First-principles data

Au4 Te3 Tl3 [P-1, No. 2]; DFT (PBEsol); density 10.69 g/cm³; DOS at the Fermi level 0.20 per eV per atom
Be1 Cl1 H1 [P21/c, No. 14]; r²SCAN+rVV10; density 1.76 g/cm³; ΔE vs. competing phases 7 meV per atom; atomization energy per atom 3.41 eV per atom
HgAl2O4 [Pnnm]; r2SCAN meta-GGA; density 6.95 g/cm³; ΔE vs. competing phases -6 meV per atom; atomization energy per atom 5.20 eV per atom
Cu3Ru4O12 [P-1]; r2SCAN meta-GGA; density 6.47 g/cm³; ΔE vs. competing phases 85 meV per atom; atomization energy per atom 4.67 eV per atom; DOS at the Fermi level 0.09 per eV per atom
Pd3Zn4 [I4/mmm]; r2SCAN meta-GGA; density 9.90 g/cm³; ΔE vs. competing phases 20 meV per atom; atomization energy per atom 3.11 eV per atom; DOS at the Fermi level 0.28 per eV per atom
Mg6 O8 Pt1 [Fm-3m, No. 225]; r²SCAN+rVV10; density 5.20 g/cm³; ΔE vs. competing phases -9 meV per atom; atomization energy per atom 5.23 eV per atom
Ta2WB2 [P4/mbm]; DFT (PBE); density 15.31 g/cm³; atomization energy per atom 8.11 eV per atom; DOS at the Fermi level 0.21 per eV per atom
As2 Ba1 O6 [C2/c, No. 15]; r2SCAN meta-GGA; density 4.96 g/cm³; ΔE vs. competing phases 10 meV per atom; atomization energy per atom 4.66 eV per atom
Na2 Nb3 O11 Sb1 [C2/m, No. 12], no spin; r2SCAN meta-GGA; density 5.20 g/cm³; atomization energy per atom 5.74 eV per atom
TlInS2 [Fd-3m]; r²SCAN+rVV10; density 6.76 g/cm³; ΔE vs. competing phases 71 meV per atom; atomization energy per atom 3.43 eV per atom
S11 Se1 V6 [Pmn21, No. 31]; r²SCAN+rVV10; density 3.81 g/cm³; ΔE vs. competing phases 27 meV per atom; atomization energy per atom 4.71 eV per atom
PbGe2O6 [P312]; r2SCAN meta-GGA; density 7.90 g/cm³; ΔE vs. competing phases 274 meV per atom; atomization energy per atom 4.34 eV per atom
Heusler Ru2MnSb; DFT (PBE); density 10.37 g/cm³; ΔE vs. competing phases 16 meV per atom; atomization energy per atom 5.10 eV per atom; DOS at the Fermi level 0.77 per eV per atom
K1 Na2 Pb1 [Fm-3m, No. 225]; r2SCAN meta-GGA; density 3.74 g/cm³; atomization energy per atom 1.64 eV per atom
NaNi2O4 [C2/m], no spin; r2SCAN meta-GGA; density 4.50 g/cm³; atomization energy per atom 4.31 eV per atom; DOS at the Fermi level 0.902 per eV per atom
Be1 Mg1 Te4 Zn2 [I-4, No. 82]; r²SCAN+rVV10; density 5.03 g/cm³; ΔE vs. competing phases 28 meV per atom; atomization energy per atom 3.00 eV per atom
Li2BeTeBr2 [R3m]; r2SCAN meta-GGA; density 3.96 g/cm³; ΔE vs. competing phases 36 meV per atom; atomization energy per atom 3.26 eV per atom
K1 Tl2 [P6/mmm, No. 191]; r2SCAN meta-GGA; density 7.26 g/cm³; atomization energy per atom 1.82 eV per atom; DOS at the Fermi level 0.38 per eV per atom
P2 Sn2 Sr1 [R-3m, No. 166]; DFT (PBE); density 4.81 g/cm³; ΔE vs. competing phases -45 meV per atom; atomization energy per atom 3.52 eV per atom; DOS at the Fermi level 0.028 per eV per atom
Gd1 Hg5 [P6322, No. 182]; r2SCAN meta-GGA; density 13.05 g/cm³; ΔE vs. competing phases 62 meV per atom; atomization energy per atom 1.27 eV per atom; DOS at the Fermi level 0.39 per eV per atom
Cl7 H9 P2 [P1, No. 1]; r²SCAN+D4; density 1.58 g/cm³; ΔE vs. competing phases 19 meV per atom
Be2 C2 Hf1 [P-3m1, No. 164]; r2SCAN meta-GGA; density 7.97 g/cm³; ΔE vs. competing phases 54 meV per atom; atomization energy per atom 6.39 eV per atom; DOS at the Fermi level 0.05 per eV per atom
Cl2 I2 N3 Zr3 [P1, No. 1]; r²SCAN+rVV10; density 4.64 g/cm³; atomization energy per atom 5.57 eV per atom
Sc2 Sn1 [Pnma, No. 62]; r2SCAN meta-GGA; density 5.03 g/cm³; ΔE vs. competing phases 43 meV per atom; atomization energy per atom 4.40 eV per atom; DOS at the Fermi level 0.71 per eV per atom